First-principles data

| formula | system | theory | remark | areal number density of film Hf to electrode Si contacts [per nm²] | shortest contact distance between film Hf and electrode Si atoms [Å] | average Hf(film)–Si(electrode) bond length [Å] |
|---|---|---|---|---|---|---|
| metal-ferroelectric-metal stack of (001)-oriented Pca2_1 Hf0.5Zr0.5O2 and Si-terminated CoSi2(001) at zero bias | 8 cation planes thick, ordered alloy, fluorite-type CoSi2 strained to fit the film, abrupt single-domain model, polarization counted from cubic fluorite, with 1/2 H added for each outermost cation at its top interface, polarized toward the top interface, at the interface that the polarization points away from | r²SCAN+rVV10 | not checked against measurements; the electrode is strained by up to 5.1% | 11.4 | 3.20 | 3.30 |